Crystal	Symmetry	System	Functional	Remark	Result
NiPtRuSi6	Imm2	-	MACE-MPA-0 (machine-learned potential)	-	shear modulus (Hill average) 23.18 GPa; Young's modulus (Hill average) 66.22 GPa
Pt2P	P4/nmm	-	SevenNet-l3i5 (machine-learned potential)	doubtful: it relaxed to a cell whose proportions differ from the given one's by over 8%; without LO-TO splitting	highest zone-center phonon 418 cm⁻¹
fluorite CdF2	-	+1.6% biaxial strain in the (111) plane	DFT (LDA)	-	energy relative to the unstrained cell 2.076 meV/atom; mean in-plane stress, positive in tension 1.861 GPa
CeCo4Si4Y	C2/m	-	rVV10	-	calculated band gap 0.0 eV